* reaction Rh(C2H4)2(Cp)* → Rh(C2H4)(Cp)* + C2H4* on Rh(211) precovered with 11.2 H per nm², in-plane cell area 1.78 nm²: harmonic transition-state theory on r2SCAN+rVV10//rev-vdW-DF2 (remark: the same calculation in rev-vdW-DF2 missed its lab check on clean surfaces' barriers; the slab's lower magnetic state isn't used; may be too fast, as any rise to the separated fragments isn't counted; further bonds break past the saddle) log10 of the unblocked reaction probability per gas-surface encounter at 300 °C (no blocking by the layer) 0.0
* HCOOH* dissociation into HCO* and OH* on O-precovered Ru(10-15) (8.9 O/nm²), in-plane cell area 1.35 nm²: harmonic transition-state theory on optB88-vdW//rev-vdW-DF2 (remark: the same calculation in rev-vdW-DF2 missed its lab check on clean surfaces' barriers; the barrier may be too high, as the path starts above the reactants' lowest state; the layer rearranges into a higher form than its reference, and a lower one may exist; the search may have missed a lower arrangement of the layer; any barrier to entering the layer is left out) log10 of the unblocked reaction probability per gas-surface encounter at 300 °C (no blocking by the layer) -6.3
* dissociation of adsorbed HCOOH into adsorbed COOH and H on Ir(111) at an EtCp precoverage of 1.9 nm⁻², in-plane cell area 1.61 nm²: harmonic transition-state theory on r2SCAN+rVV10//rev-vdW-DF2 (remark: the same calculation in rev-vdW-DF2 missed its lab check on clean surfaces' barriers; any barrier to entering the layer is left out) log10 of the unblocked reaction probability per gas-surface encounter at 300 °C (no blocking by the layer) -1.8
* *HCOOH → *HCOO + *H on (CH3)3CN*-precovered Mo(110), 1.7 (CH3)3CN* nm⁻², in-plane cell area 1.75 nm²: harmonic transition-state theory on optB88-vdW//rev-vdW-DF2 (remark: the same calculation in rev-vdW-DF2 missed its lab check on clean surfaces' barriers; any barrier to entering the layer is left out; further bonds break past the saddle) log10 of the unblocked reaction probability per gas-surface encounter at 300 °C (no blocking by the layer) 0.0